{"formula": "BaMg2AuZn", "sg": "I4mm", "case": "(100) surface, 4.5 Å film", "xc": "GGA-PBEsol", "surface energy γ [J m-2]": 0.73}
{"formula": "TaW2Mo", "sg": "Fm-3m", "case": "(110) surface, 9.0 Å film", "xc": "EAM (force field)", "surface energy γ [J m-2]": 2.33}
{"formula": "(001) SrSeO₄ surface", "sg": "I4₁/a", "case": "6.1 Å slab", "xc": "HSE03", "remark": "doubtful: it includes the strain energy of another functional's geometry", "surface energy γ [J m-2]": 0.37}
{"formula": "Cr2Pt6B", "sg": "Fm-3m", "case": "(111) surface, 9.2 Å film", "xc": "MACE-MPA-0 (machine-learned potential)", "surface energy γ [J m-2]": 1.42}
{"formula": "SrZn2In", "sg": "R3m", "case": "(11-20) surface, 6.6 Å film", "xc": "r2SCAN+SOC", "surface energy γ [J m-2]": 0.73}
{"formula": "(101) V₄Fe₅Al surface", "sg": "P4/mmm", "case": "11.1 Å slab", "xc": "PET-OMat-S (machine-learned potential)", "surface energy γ [J m-2]": 2.80}
{"formula": "(010) Zr₂NiCu surface", "sg": "P2₁/m", "case": "8.3 Å slab", "xc": "GGA-PBEsol", "surface energy γ [J m-2]": 2.03}
{"formula": "In3GaPSb3", "sg": "R3m", "case": "(11-20) surface, 8.8 Å film", "xc": "MACE-MPA-0 (machine-learned potential)", "surface energy γ [J m-2]": 0.38}
{"formula": "(100) Zr₄NS surface", "sg": "I4₁md", "case": "7.9 Å slab", "xc": "MACE-MPA-0 (machine-learned potential)", "surface energy γ [J m-2]": 1.41}
{"formula": "Nb4Ru5Zn", "sg": "P4/mmm", "case": "(110) surface, 6.7 Å film", "xc": "vdW-DF2", "remark": "doubtful: it includes the strain energy of another functional's geometry", "surface energy γ [J m-2]": 1.51}
{"formula": "(001) PtCu surface", "sg": "I4₁/amd", "case": "15.2 Å slab", "xc": "WC", "remark": "doubtful: it includes the strain energy of another functional's geometry", "surface energy γ [J m-2]": 2.08}
{"formula": "(001) FeCo₂ surface", "sg": "C2/m", "case": "15.8 Å slab", "xc": "HISS", "remark": "doubtful: it includes the strain energy of another functional's geometry", "surface energy γ [J m-2]": 2.56}